* zincblende CdTe, F substitutional on Te: DD-RSH-CAM (1+/1−) charge transition level above the VBM 1.57 eV, (1+/1−) charge transition level below the CBM 0.40 eV
* Mg₃WN₄ (Pmn2₁), antisite W on the N sublattice, 2a (0, 0.83, 0.14): hybrid DFT (HSE06) (remark: further charges may be stable) (2−/3−) charge transition level above the VBM 4.69 eV, (2−/3−) charge transition level below the CBM 0.13 eV
* α-ZnP₂O₆, C substitutional on O, Wyckoff site 8f, x = 0.15, y = 0.26, z = 0.19: DD-RSH-CAM (4+/2+) charge transition level above the VBM 3.39 eV, (4+/2+) charge transition level below the CBM 6.38 eV, (2+/1+) charge transition level above the VBM 3.54 eV, (2+/1+) charge transition level below the CBM 6.23 eV, (1−/2−) charge transition level above the VBM 5.84 eV, (1−/2−) charge transition level below the CBM 3.93 eV
* Li₂O₂ (P6̄2m), F substitutional on O, Wyckoff site 4h, x = 1/3, y = 2/3, z = 0.19: DD-RSH-CAM (remark: further charges may be stable) (0/1−) charge transition level above the VBM 2.39 eV, (0/1−) charge transition level below the CBM 4.92 eV
* BaIn₂O₄ (P2₁/m), Cl substitutional on O, 2e site (0.04, 0.25, 0.69): r²SCAN with HSE06 band edges (1+/0) charge transition level above the VBM 3.67 eV, (1+/0) charge transition level below the CBM 0.03 eV
* Mg3BiN (Pm-3m), Tm on Mg's site: r²SCAN with HSE06 band edges (remark: 4f levels left out) (1+/0) charge transition level above the VBM 1.26 eV, (1+/0) charge transition level below the CBM 0.00 eV
* Hg₂(AsO₄)F (C2/c), F monovacancy: r²SCAN with HSE06 band edges (1+/0) charge transition level above the VBM 2.18 eV, (1+/0) charge transition level below the CBM 0.03 eV
* GaAl₂N₃ (Cm), Ga monovacancy, 2a (0.33, 0, 0.66): hybrid DFT (HSE06) (0/1−) charge transition level above the VBM 1.89 eV, (0/1−) charge transition level below the CBM 2.79 eV, (1−/2−) charge transition level above the VBM 2.25 eV, (1−/2−) charge transition level below the CBM 2.43 eV, (2−/3−) charge transition level above the VBM 2.86 eV, (2−/3−) charge transition level below the CBM 1.82 eV